Simulation summary

According to HISS, O vacancy with added N near the amorphous HfO2/amorphous InGaZn4O7 interface (1.0 Å into the a-HfO2 from interface 1) (remark: one site in one model; a metastable level in HSE06; the glass itself may hold the carrier; the same calculation in HSE06 missed its lab check) has a transition level above valence band of amorphous InGaZn4O7 (0/-1) of 2.79 eV.
According to r²SCAN, O vacancy in the vicinity of the a-InGaZn4O7/a-Al2O3 interface (d = 0.2 Å from interface 2 into a-InGaZn4O7, first shell 1 Al / 1 In / 1 Zn) (remark: one site in one model; one charge is only metastable; the glass itself may hold the carrier; a lower structure may be missing; the same calculation in HSE06 missed its lab check) has a transition level above valence band of amorphous InGaZn4O7 (+2/+1) of 1.71 eV and a transition level above valence band of amorphous InGaZn4O7 (+2/0) of 1.54 eV.